TASK gives Ge1 Li3 Mg1 P3 in Cm, no. 8 a theoretical excess of the least direct gap over the band gap in TASK of 0.10 eV.
TASK predicts that orthorhombic beryllium silicon nitride in Pna2$_1$, no. 33 has a theoretical excess of the least direct gap over the band gap in TASK of 0.16 eV.
TASK predicts that GeSi2As3 in C2/m has a theoretical excess of the least direct gap over the band gap in TASK of 0.35 eV.
TASK gives Hf1 S2 Se1 in P2$_1$/m, no. 11 a theoretical excess of the least direct gap over the band gap in TASK of 0.08 eV.
TASK gives N2 O3 Ti3 in Cmcm, no. 63 a theoretical excess of the least direct gap over the band gap in TASK of 0.09 eV.
TASK gives Na2InIrS4 in P4122 a theoretical excess of the least direct gap over the band gap in TASK of 0.04 eV.
TASK predicts that ZnSb2O4 in C2/m has a theoretical excess of the least direct gap over the band gap in TASK of 0.00 eV.
TASK gives pseudobrookite-type magnesium dititanate a theoretical excess of the least direct gap over the band gap in TASK of 0.09 eV.